DFT results

CoGePtSi (Pm) by DFT (PBEsol) → ΔHf -0.6 eV per atom
Al2AsSb (Pmn21), on the lattice of Ga2AsSb by DFT (PBEsol) → ΘD (elastic) 322.9 K
zirconium nitride ZrN (P6_3/mmc), P63/mmc starting geometry by DFT (PBEsol) → density of states within about 0.2 eV of the Fermi energy 0.261 states/eV per atom, relative energy (rocksalt phase = 0) 48.33 meV/atom
gallium arsenide GaAs (P6_3/mmc) by DFT (PBE) → density of states within about 0.2 eV of the Fermi energy 0.445 states/eV per atom, average vF 8.525 10⁵ m/s, E − EZB 350.0 meV/atom
Sb2Se3 (Pnma), [010] axis strained by +3%, remaining dimensions unchanged by MACE-MPA-0+D3(BJ) (machine-learned potential) → E(ε) − E(0) 4.035 meV/atom, σ_uniaxial (tensile > 0) 1.542 GPa
CaV2As2 (P-3m1) by rSCAN → density of states within about 0.2 eV of the Fermi energy 0.432 states/eV per atom
tantalum tungsten molybdenum selenide TaW2MoSe8 (P-6m2) by PBE+D3(BJ) → density of states within about 0.4 eV of the Fermi energy 0.201 states/eV per atom
Fe-Co-Pd-Ni compound FeCoPdNi (Pmmm), -1.5% biaxial strain parallel to (100) by CHGNet 0.3.0 (machine-learned potential) → mean atomic volume 12 Å3/atom
Mn-Fe-Co-Ni compound MnFeCoNi5 (Pmm2), +0.5% biaxial strain parallel to (001) by MACE-MPA-0 (machine-learned potential) → E(ε) − E(0) 0.425 meV/atom, avg. in-plane stress (+ = tension) 1.192 GPa
SnSi5 (P3m1), -1.2% biaxial strain in the (0001) plane by HSE06 hybrid DFT → computed minimum vertical band gap 1.186 eV
Sc2InAlO6 (R3) by SevenNet-0 (machine-learned potential) → Hill shear modulus 73.03 GPa, Hill-averaged Young's modulus 192.1 GPa, elastic stiffness c11 295.8 GPa, elastic stiffness c12 148.5 GPa, elastic stiffness c13 111.1 GPa, elastic stiffness c33 240.9 GPa
indium aluminum gallium selenide InAlGa2Se6 (Cm) by DFT (PBEsol) → ΔHf -0.6 eV per atom